With HSE06 on r2SCAN geometries, we obtain for an In atom (bonded to 4 O; 3.67 Å from the defect) at an O vacancy with one H 2.5 Å away (charge -1; as H on metal; the missing O was bonded to 4 In; the metals nearest to the vacant site are In at 1.6 Å, In at 1.9 Å, In at 2.4 Å, In at 2.6 Å and Zn at 3.6 Å) in amorphous indium zinc oxide with an atomic In:Zn ratio of 2:1 (remark: such values missed their lab check, which had only other elements; a learned potential made the glass; it may ionize in a larger cell; metals trap two of the electrons, and in HSE06 such forms are almost never as stable as charge +1) a nuclear quadrupole interaction constant C_Q(¹¹⁵In) of 371 MHz.

With DFT-r2SCAN, we obtain for an In atom (bonded to 6 O; 3.92 Å from the defect) at interstitial H (charge -1; as H on metal; nearest metals In at 1.8 Å, Ga at 2.5 Å, Ga at 2.8 Å, Ga at 2.9 Å and Ga at 3.0 Å) in amorphous In-Ga oxide (In:Ga = 2:1) (remark: such values missed their lab check, which had only other elements; a learned potential made the glass; usually not the lowest form at this charge; includes a lasting rearrangement of the glass) a nuclear quadrupole interaction constant C_Q(¹¹⁵In) of -185 MHz and an asymmetry ηQ of the quadrupole coupling tensor of 0.76.

Calculations on an In atom (bonded to 6 O; 3.72 Å from the defect) at interstitial H (charge -1; as H on metal; nearest metals Zn at 1.6 Å, In at 1.9 Å, Ga at 2.8 Å, In at 2.9 Å and Ga at 3.0 Å) in amorphous phase of In-Ga-Zn-O with 4:1:1 cation stoichiometry with LAK on r2SCAN geometries (remark: such values missed their lab check, which had only other elements; a learned potential made the glass; usually not the lowest form at this charge; includes a lasting rearrangement of the glass) yield a nuclear quadrupole interaction constant C_Q(¹¹⁵In) of 111 MHz.

Calculations on an In atom (bonded to 5 O at 2.09 to 2.17 Å) in amorphous indium zinc oxide with an atomic In:Zn ratio of 5:1 (defect-free, quenched sample 7) with DFT-r2SCAN (remark: such values missed their lab check, which had only other elements; a learned potential made the glass) yield a nuclear quadrupole interaction constant C_Q(¹¹⁵In) of 211 MHz and an asymmetry ηQ of the quadrupole coupling tensor of 0.83.

Calculations on an In atom (bonded to 6 O at 2.05 to 2.43 Å) in glassy In2O3 (defect-free, quenched sample 7) with DFT-r2SCAN (remark: such values missed their lab check, which had only other elements; a learned potential made the glass) yield a nuclear quadrupole interaction constant C_Q(¹¹⁵In) of -315 MHz and an asymmetry ηQ of the quadrupole coupling tensor of 0.57.

With DFT-r2SCAN, we obtain for an In atom (bonded to 6 O; 3.46 Å from the defect) at interstitial H (charge -1; as H on metal; nearest metals In at 1.7 Å, In at 2.0 Å, In at 3.0 Å, In at 3.3 Å and In at 3.4 Å) in amorphous indium gallium oxide with an atomic In:Ga ratio of 3:1 (remark: such values missed their lab check, which had only other elements; a learned potential made the glass; usually not the lowest form at this charge) a nuclear quadrupole interaction constant C_Q(¹¹⁵In) of 226 MHz and an asymmetry ηQ of the quadrupole coupling tensor of 0.37.

Calculations on an In atom (bonded to 5 O; 2.46 Å from the defect) at interstitial H (charge -1; as H on metal; nearest metals In at 1.8 Å, In at 2.2 Å, In at 2.5 Å, Ga at 3.0 Å and Ga at 3.2 Å) in amorphous indium gallium oxide with an atomic In:Ga ratio of 1:1 with DFT-r2SCAN (remark: such values missed their lab check, which had only other elements; a learned potential made the glass; usually not the lowest form at this charge) yield a nuclear quadrupole interaction constant C_Q(¹¹⁵In) of -251 MHz and an asymmetry ηQ of the quadrupole coupling tensor of 0.36.